Sc3RuC4 [C2/m, #12], r²SCAN geometry, b < c < a setting by HSE06 + Boltzmann transport with a constant mean free path (remark: not checked against measurements) -> three-axis average of the transverse orbital MR at a field-mean free path product of 100 T nm 2.3 %, three-axis average of the transverse orbital MR at a field-mean free path product of 1000 T nm 61 %, orbital contribution to the longitudinal magnetoresistance at Bλ = 100 T nm, averaged over x, y and z 1.0 %, orbital contribution to the longitudinal magnetoresistance at Bλ = 1000 T nm, averaged over x, y and z 17 %
rutile tin(IV) oxide [P4_2/mnm, #136], As at the Sn position (AsSn), charge state +1, free-carrier scattering neglected, defect concentration 1 × 10²⁰ cm⁻³, directionally averaged by HSE06 (partly with r2SCAN force constants) + T-matrix and Boltzmann transport (remark: the same calculation in r2SCAN missed its lab check on dopants that give free carriers; the defect's scattering is probably a little low) -> lattice thermal conductivity κ_L at room temperature including only the force-constant perturbation of the defect 42.1 W m⁻¹ K⁻¹
supported Mo cluster of 3 atoms on α-SiO2(101) (cristobalite) with 4.9 single SiOH/nm², non-reacted adsorption configuration by rev-vdW-DF2 (remark: the same calculation in r2SCAN+rVV10 missed its lab check; rests on an intact structure that is metastable against reacting with the surface; the flat form isn't level) -> energy of the heaped or upright form less the flat-lying form 0.21 eV
Ir(CH2CHCH2)(CH2CCH2)(ads) → Ir(CH2CHCH2)(ads) + CH2CCH2(ads) on Ir(111) by r2SCAN+rVV10//rev-vdW-DF2 (remark: this method puts whole depositions too far uphill) -> reaction energy with each species adsorbed separately 0.05 eV
hydroxyl-terminated α-Al2O3(0001) at a bridging OH coverage of 15.3 nm⁻², surface O atom (bonded to 2 Al, and to Al of the adsorbate; accepting an H bond from O; level with the adsorbate-free surface's top heavy atom; one of 2 alike) beside the adsorbed product of the step O-H* + O-AlMe(OiPr)* → (O)2Al(OiPr)* + CH4 (earlier: AlMe2(OiPr) monomer binds at O-H and loses Me as CH4), at a coverage of 0.73/nm² by r2SCAN on r2SCAN+rVV10 geometries (remark: the product may have lower forms) -> ground-state QTAIM charge of O -1.65 e, Bader charge on O in the core-hole state, including the charge of the hole -0.93 e, max–min spread in initial-state O 1s chemical shifts among like atoms 0.06 eV
Mo((CH3)3CN)2(CH3NCH2)(N(CH3)2) adsorbed on Mo(110) by rev-vdW-DF2 -> length of the longest C-C bond within the adsorbed species 1.54 Å
bare m-HfO2(-111) surface, surface Hf atom (bonded to 6 O, and to Cl of the adsorbate; 1.4 Å below the adsorbate-free surface's top heavy atom; one of 4 alike) beside intact adsorbed HfCl4, at a coverage of 0.76/nm² by HSE06 ΔSCF on r2SCAN+rVV10 geometries (remark: its lab check passed, but had no case like this; partly dissociated, with a bond stretched by over 18%; its calibration, in a metal, may not carry over; less sure for a transition metal in a compound) -> Hf 4f7/2 core-level binding energy (CLBE, from the surface's pre-adsorption vacuum level, aligned to one measured peak) 21.59 eV
reaction Cu(hfac)2* → Cu(hfac)* + hfac* on Al-terminated θ-CuAl2(001) precovered with 15.9 Al per nm², 1.83 nm² cell, hfac: hexafluoroacetylacetonate by optB88-vdW//rev-vdW-DF2 (remark: the same calculation in rev-vdW-DF2 missed its lab check on clean surfaces' barriers; it may split as it lands) -> activation barrier relative to the adsorbed reactant 0.06 eV
bare Cu(100) following hydrogen adsorption, 7.9 × 10¹⁴ cm⁻² H added, removal of one surface atom as CuH(g), lateral cell area of 1.01 nm² by rev-vdW-DF2//r2SCAN+rVV10 (remark: not checked against measurements; a rebuilt layer, which a real surface needn't reach; an upper bound) -> ΔE_removal at the most favorable site found, with any ligands drawn from the surface 3.37 eV
V_O near the interface of orthorhombic Hf0.5Zr0.5O2 with its (100) face on amorphous SiO2, d = 3.3 Å from interface 2 into a-SiO2, local coordination 2 × Si by HSE06 (remark: one site in one model) -> integrated spin density in charge state 0 0.00 μB, shortest distance between Si atoms on opposite sides of the vacancy, charge state 0 2.42 Å
splitting of chemisorbed SiCl2I into adsorbed SiCl2 and an iodine adatom on Si-terminated C54-type TiSi2(111) by optB88-vdW//rev-vdW-DF2 (remark: the same calculation in rev-vdW-DF2 missed its lab check) -> activation barrier relative to the adsorbed reactant 0.08 eV
polar o-ZrO2 with 3.12% of the cations replaced by Ba and 1.56% of the O sites left vacant as compensation, (001) epitaxial film, +1% biaxial strain, alloy modeled by one Zr31BaO63 SQS by GGA-PBEsol (remark: not checked against measurements) -> one third of the trace of the static dielectric tensor at fixed strain 28.0, through-thickness static dielectric constant at fixed strain 29.5, mean optical dielectric constant 5.48, static k value along the long a-axis at fixed strain 24.1, low-frequency dielectric constant along [010], clamped cell 30.4, polar-axis (c) static dielectric constant, strain-clamped 29.5
amorphous InGaZnO4 with a low mass density of 5.53 g cm⁻³, Zn atom (with a share of the trapped electrons; neighbours O at 2.01, 2.05 and 2.14 Å; nearest metal Ga at 2.42 Å; 3.24 Å from the defect) at interstitial H (charge -1; as a hydroxyl; nearest metals Zn at 2.4 Å, Zn at 2.6 Å, In at 2.8 Å, Zn at 3.2 Å and In at 3.3 Å) by r²SCAN (remark: not checked against measurements; a learned potential made the glass; metals trap two of the electrons, and in HSE06 such forms are almost never as stable as charge +1; without the cell's charged background, about 0.2 eV higher per unit of positive charge; with the core hole its sign may differ) -> ΔE_B(Zn 1s, initial state) with respect to the pristine-film Zn average 0.72 eV, initial-state ΔBE(Zn 1s) vs. the same atom without the defect 0.65 eV
CsGa7 [R-3m, #166], geometry optimized at the r²SCAN level by HSE06 -> Sharvin conductance per unit area through the (0001) plane 0.0575 ×10¹⁵ S/m², Sharvin conductance per unit area through the (10-10) plane 0.179 ×10¹⁵ S/m², Sharvin conductance per unit area through the (11-20) plane 0.179 ×10¹⁵ S/m², Sharvin conductance per unit area through the (10-11) plane 0.175 ×10¹⁵ S/m²
SiO2 on Si0.75Ge0.25(001) pseudomorphic to Si, Si dangling bond (backed by two Si and one O) (charge +1; 1.0 Å into the Si0.75Ge0.25 from the interface; nearest its centre are Si at 0.0 Å, O at 1.6 Å and Si at 2.3 Å) in a stack by PBEsol on HSE06 geometries (remark: atoms' shifts narrowly missed their lab check; one small model of the interface; the alloy is an ordered stand-in) -> defect-induced Si 2p BE shift in the initial-state approximation (one atom, 3.9 Å from the defect center) 0.36 eV, defect-induced O 1s BE shift in the initial-state approximation (one atom, 4.0 Å from the defect center) 0.30 eV, defect-induced Si 2p BE shift in the initial-state approximation (one atom, 4.1 Å from the defect center) 0.27 eV
gaseous In(NEtMe)3, name: tris(ethylmethylamido)indium by ωB97X-D3(BJ) -> ZPE 9.024 eV
H interstitial in 1:1:2 (In:Ga:Zn) amorphous In-Ga-Zn oxide, 162-atom cell, configuration 7 by DD-PBE0 (remark: a learned potential made the glass; the activation energy is too high, to judge by measurements; corrected for the glass's own relaxation) -> activation energy for long-range migration out of the deepest trap site, charge +1 1.28 eV
L12 scandium trialuminide, Ni at the Al position (NiAl) by GGA-PBEsol (remark: not checked against measurements) -> hydrostatic strain-induced shift in formation energy at ΔV/V = -1.5% -53 meV, hydrostatic strain-induced shift in formation energy at ΔV/V = +1.5% 51 meV, strain-induced change in formation energy for the most favourable defect orientation, (001) biaxial strain of -2% -144 meV, strain-induced change in formation energy for the most favourable defect orientation, (001) biaxial strain of +2% 55 meV, strain-induced shift in formation energy for the lowest-energy defect orientation, uniaxial stress along [100], -1% strain -43 meV, strain-induced shift in formation energy for the lowest-energy defect orientation, uniaxial stress along [100], +1% strain 12 meV
16-cation-layer free-standing (210) slab of NaCl-type MgO (Fm-3m), cell: 2×1, cell area: 39 Å², H2O uptake: 2 per face per cell by PBEsol on r2SCAN+rVV10 geometries (remark: not checked against measurements) -> energy relative to the bulk rock salt (Fm-3m) phase and free H2O at 0 K 39.2 meV per cation
gas-phase reaction SiCl(CH3)3 + Si(NH2)(OSiH3)3 → Si(CH3)3(NH2) + SiCl(OSiH3)3, second reactant: a molecular model of an amino group on oxide; surface modeled: silicon oxynitride by ωB97M-V//ωB97X-D3(BJ) -> Eckart tunneling correction factor for the highest transition state at 100 °C 1, Eckart tunneling correction factor for the highest transition state at 200 °C 1, Eckart tunneling correction factor for the highest transition state at 300 °C 1, Eckart tunneling correction factor for the highest transition state at 400 °C 1
gas-phase reaction GeCl3(NHtBu) → GeCl3(NH2) + Me2C=CH2 by r2SCAN-D4//PBE0-D3(BJ) (remark: not checked against measurements) -> ΔH‡_298K for a single step 233.1 kJ mol⁻¹
wurtzite Al0.67Sc0.33N with Ge on 12.5% of the cation sites and compensating vacancies on 4.17% of the cation sites, stress-free, one quasi-random Al24Sc16Ge6N48 cell, uniform polarization reversal through the layered hexagonal structure by GGA-PBEsol (remark: the same calculation in r2SCAN+rVV10 missed its lab check; real films switch at far lower fields) -> ideal coercive field from the steepest point of the switching energy profile, forward 11.5 MV/cm, E_c,int from the path's maximum slope, backward direction 11.6 MV/cm
4H-SiC [P63mc], N on C's site next to interstitial H, 4H polytype, charge +1, spin 1/2, on the quasi-cubic site of C, about Cs symmetry, nucleus: C with 4 Si at 1.89 to 1.90 Å and 1 H at 2.06 Å, 2.06 Å from the atom with the most spin, mean of 2 alike by r2SCAN on HSE06 geometries (remark: this charge is never the stable one) -> atomic spin population (Voronoi partitioning) 0.059 electrons
amorphous Si3N4 with 4.3 NH2 and 4.3 NH per nm², reaction Ge2H6 → Ge2H5* + H* (with the H going to the surface's N, opening one of the surface's Si-N bonds), 1.16 nm² cell by HSE06-D3(BJ)//r2SCAN+rVV10 (remark: r2SCAN+rVV10 missed its lab check on barriers; its edge-sharing tetrahedra may be unusually reactive; one patch of a glass that a learned potential made; the slab has a lower form) -> E_a from the adsorbed state 0.82 eV, transition-state energy relative to the separated reactants 0.16 eV
Os2Al3 [I4/mmm, #139], site-exchange disorder, long-range order parameter 0.75, where 1 is ordered and 0 random, begun with parallel moments by LDA on PBEsol geometries -> electronic density of states at the Fermi energy, N(E_F) 0.37 states/(eV atom), E − E_perfect per atom 0.171 eV/atom
CaHfO3 crystallized in a perovskite lattice, monodomain P21/m phase under -2% (001) epitaxial strain, pseudocubic axes chosen so that a ≤ b, 0 K, lattice vectors fixed by GGA-PBEsol (remark: not checked against measurements) -> relative permittivity normal to the film between −1 and +1 MV/cm 30.1, out-of-plane induced polarization at 1 MV/cm 2.58 μC cm⁻², energy stored per unit volume at a through-thickness field of 1 MV/cm 1.29 J/cm³
Lu-substituted GaN in the layered hexagonal phase, kept flat, with Lu at 16.7% cation-site occupancy, ε_xx = ε_yy = +1% referred to the wurtzite phase's (0001) plane, one SQS realization, Ga40Lu8N48 by LDA (remark: not checked against measurements) -> energy above the wurtzite film 400.4 meV per formula unit
the reaction CH3CHCHC* → CH3CCHC* + H* on Ni/Si-terminated NiSi(010) (axes b < a < c) by RPBE//rev-vdW-DF2 (remark: not checked against measurements) -> reaction energy with each species adsorbed separately 0.21 eV
an As dangling bond (backed by one Al, one Ga and one In) near the interface of Al2O3 on As-terminated In0.5Ga0.5As(001), 1.1 Å into the In0.5Ga0.5As from interface 1, the upper As-terminated (001) face of In0.5Ga0.5As against Al2O3, total charge 0, reaction: among the atoms of As• + H2O, a step that breaks O-H and forms As-H by r²SCAN (remark: one path at one site in one model; a more direct path may be much lower; may include a change elsewhere in the stack; not checked against measurements) -> apparent activation energy relative to the separated neutral dangling bond and gas-phase H2O -0.23 eV
Co/Si-terminated CoSi2(110) with one outermost Co atom replaced by As by r2SCAN+rVV10 on rescaled rev-vdW-DF2 geometries (remark: the same calculation in rev-vdW-DF2 missed its lab check on pure metals) -> substitution energy of As for Co (As referenced to gas-phase AsH3 minus 3/2 H2, Co to ferromagnetic bulk Co) -0.66 eV, E_seg (vs. equivalent site 3.8 Å deep, negative when this site is preferred) -2.29 eV
In-Ga-Zn oxide (amorphous, 5:1:3 metal atomic ratio), O atom (neighbours In at 2.10 Å (which has 5 O), In at 2.11 Å (6 O), In at 2.15 Å (6 O)), pristine, quenched model 1 by LAK ΔSCF on r2SCAN geometries (remark: not checked against measurements; a learned potential made the glass) -> O 1s BE shift vs. mean O BE of the defect-free film -0.60 eV
gas-phase reaction Al(CH3)ClF → AlClF + CH3 by a collision-limit estimate on ωB97M-V//PBE0-D3(BJ) with Lindemann falloff (remark: not checked against measurements) -> log10 of the upper limit to the rate constant in s⁻¹ at 300 °C in 100 Pa of N2 -15.5